Simulation summary

Within PBEsol, Sn<sub>2</sub>Co<sub>4</sub>Ti<sub>2</sub>HfSb (010) [Imm2, #44] is found to have a surface energy of 1.89 J/m².